Ti2RuNiAs2 (space group I-42d)
functional: PBEsol
computed minimum vertical band gap: 0.662 eV

ZrTe5 (space group Cmcm), +1.5% uniaxial strain along [001], other dimensions held
functional: revPBE0
computed minimum vertical band gap: 0.555 eV
measured: ZrTe5 (Cmcm): band gap = 0.01 eV (single crystal, approximate, chemical vapour transport grown, resistivity peak at 145 K)

Cs5CuAs2 (space group #166)
functional: HSE06
computed minimum vertical band gap: 1.889 eV

Sc2S2Te (space group #71), under biaxial strain of +1.5% in the (001) plane
functional: GLLB-SC
computed minimum vertical band gap: 2.433 eV